hexagonal Bi2AuAgBa2 [P-6m2], 1:1 superlattice
functional: DFT (PBE)
Debye temperature ΘD from the average sound velocity: 166.4 K

SiGeS4 [Pccm], 1 + 1 superlattice
functional: r²SCAN+rVV10
harmonic mean of the directional hole effective masses: 1.751 m₀

CoO2, 2D sheet, parallel-stacked bilayer, O on top of O
functional: r²SCAN+rVV10
computed energy gap: 0.00 eV

tetragonal Al2GaInSc2N6 [P4mm], 2:2 superlattice
functional: PET-OMat-S (machine-learned potential)
V/N: 10.6 A^3/atom